Computed values

At the r²SCAN on HSE06 geometries level, an aluminum vacancy in θ-Al2O3 in C2/m, #12 (charge 0, spin 3/2, on the Al site with 4 O at a mean 1.77 Å, about C2 symmetry, nucleus: O with 3 Al at 1.80 to 1.93 Å, 3.06 Å from the atom with the most spin, mean of 2 alike) (remark: the ground state is unsure; in a test radical the isotropic part was over 25% off the all-electron value) shows a ¹⁷O Fermi contact term of -23.9 MHz and an electron–nuclear dipolar coupling constant T for ¹⁷O (A∥ = A_iso + 2T) of -25.2 MHz.
At the harmonic transition-state theory on r²SCAN+rVV10//rev-vdW-DF2 level, the reaction NH* + O* → OH* + N* on Al-terminated RuAl(100) (remark: the same calculation in rev-vdW-DF2 missed its lab check on barriers; a lower minimum lies just before the saddle) shows a log10(kf/s⁻¹) at 200 °C, per site at unit coverages of 6.8, a log10(kf/s⁻¹) at 300 °C, per site at unit coverages of 7.8 and a log10(kf/s⁻¹) at 400 °C, per site at unit coverages of 8.5.
At the RPBE//r²SCAN+rVV10 level, the reaction 1/2 H2(g) → H(surface) on bare Al(111) following hydrogen adsorption, 29.0 × 10¹⁴ cm⁻² H added (surface unit cell of 0.83 nm²) (remark: r2SCAN+rVV10 missed its lab check; a rebuilt layer, which a real surface needn't reach) shows a mean ΔE_rxn from zero up to this coverage of 0.20 eV and an average reaction energy from 21.8 per nm² to this coverage of 0.24 eV.
At the r²SCAN+rVV10//rev-vdW-DF2 level, atomic F adsorbed on Si-terminated ZrSi2(021) (axes c < a < b) (remark: the same calculation in rev-vdW-DF2 missed its lab check) shows an E_ads (negative if bound) of -5.29 eV and a formation energy relative to HF(g) and H2(g) of -1.62 eV.
According to LAK ΔSCF on r²SCAN geometries, an O atom (neighbours Ga at 1.82 Å (which has 4 O), Zn at 1.93 Å (4 O), Zn at 1.97 Å (4 O); 3.84 Å from the defect) at an O vacancy holding one H (charge -1; as H on metal; the missing O was bonded to 2 In and 1 Ga; nearest metals Ga at 1.8 Å, In at 2.2 Å, In at 2.4 Å, Ga at 3.4 Å and Zn at 3.5 Å) in amorphous In-Ga-Zn-O (In:Ga:Zn = 3:1:2) (remark: not checked against measurements; a learned potential made the glass; it may ionize in a larger cell; metals trap two of the electrons, and in HSE06 such forms are almost never as stable as charge +1; without the cell's charged background, about 0.2 eV higher per unit of positive charge) has a core-electron binding energy shift ΔCEBE of O 1s from the O mean in the defect-free film of -0.30 eV.
At the r²SCAN with semicore states level, the 8 Ga atoms in amorphous In-Ga-Zn-O (In:Ga:Zn = 5:1:3) (defect-free, melt-quenched sample 3) (remark: such values missed their lab check; a learned potential made the glass) shows an absolute gallium-71 quadrupolar coupling C_Q averaged over all gallium atoms of 15.6 MHz, a mean absolute ⁷¹Ga quadrupolar coupling constant C_Q over the 4 sites coordinated by 4 O atoms of 13.2 MHz and a mean absolute ⁷¹Ga quadrupolar coupling constant C_Q over the 4 sites coordinated by 5 O atoms of 17.9 MHz.
At the r²SCAN level, an O atom (bonded to 3 In and 1 Zn; 3.63 Å from the defect) at interstitial H (charge +1; as a hydroxyl; nearest metals Zn at 2.6 Å, Zn at 2.6 Å, In at 2.8 Å, In at 2.9 Å and Ga at 3.2 Å) in amorphous InGaZnO4 of low density (5.24 g/cm³) (remark: such values missed their lab check; a learned potential made the glass) shows a C_Q (e²qQ/h) of ¹⁷O of 2.41 MHz and an EFG asymmetry parameter η of 0.42.
According to RPBE//rev-vdW-DF2, *CH2CHCH → *C2H2 + *CH2 on the Si-terminated (111) facet of NiSi2 (remark: not checked against measurements) has an energy change of the surface reaction, each species adsorbed on its own of 1.16 eV.